r2SCAN+rVV10//rev-vdW-DF2 gives the reaction CCHCH(O)CHCC* → CCHCH(O)CCC* + H* on Ru(10-11) (remark: not checked against measurements) a ΔE of reaction with adsorbates at infinite separation of 0.33 eV.

r2SCAN+rVV10 gives the reaction [C4H9O3P]H* + MoO2Cl2 → [C4H9O3P]MoO2Cl* + HCl at a full inhibitor layer of butylphosphonic acid (bound by BuPO3H2 → PC4H10O3* + ½ H2; 5.9 per nm²), less one molecule per cell, on pristine Mo(110) (1.54 nm² cell) (remark: not checked against measurements; the reference layer relaxed to a lower form) a reaction energy from the separated reactants to the separated products of 0.40 eV.

rev-vdW-DF2//r2SCAN+rVV10 gives the reaction [C5H4N]* + HfCp2Me2 → Me* + [C5H4N]Hf(C5H5)2Me* (HfCp2Me2 = bis(cyclopentadienyl)dimethylhafnium) at a full inhibitor layer of pyridine (bound by pyridine → C5H4N* + ½ H2; 4.7 per nm²), less one molecule per cell, on bare W(110) (1.48 nm² cell) (remark: not checked against measurements) a ΔE_rxn (separated reactants → adsorbed products) of -0.04 eV.

RPBE//rev-vdW-DF2 predicts that the reaction cyclo[CCCH2CH2CHCHCH2CH]* → cyclo[CCCH2CH2CCHCH2CH]* + H* on Rh(211) (remark: not checked against measurements) has a ΔE of reaction with adsorbates at infinite separation of 0.49 eV.

rev-vdW-DF2 predicts that *SiICH2CHCH2 → *SiCH2CHCH2 + *I on the Ni/Si-terminated NiSi(111) facet (remark: not checked against measurements; the surface itself rearranges; a pose that displaces a surface atom is lower) has a ΔE of reaction with adsorbates at infinite separation of -0.22 eV.

rev-vdW-DF2 gives CHF2* → CF2* + H* on Ir(211) (remark: not checked against measurements) a ΔE of reaction with adsorbates at infinite separation of -0.78 eV.

optB88-vdW//r2SCAN+rVV10 predicts that the reaction O-H* + Hf(NMe2)4 → O-Hf(NMe2)3* + HNMe2 (Hf(NMe2)4 = tetrakis(dimethylamido)hafnium) at a full inhibitor layer of 1,2,4-triazole (bound by triazole + OH* → C2H2N3* + H2O; 3.4 per nm²), less one molecule per cell, on a-SiO2 (4.1 OH/nm²) (1.45 nm² cell) (remark: not checked against measurements; one patch of a glass that a learned potential made; the slab has a lower form) has a ΔE_rxn (separated reactants → adsorbed products) of -1.80 eV and a reaction energy from the separated reactants to the separated products of -1.37 eV.